Calculated properties

2H-GeSi, -2.4% biaxial strain in the (0001) plane / Tersoff (force field) / lowest optical phonon at the zone centre (negative if imaginary): 131.9 cm⁻¹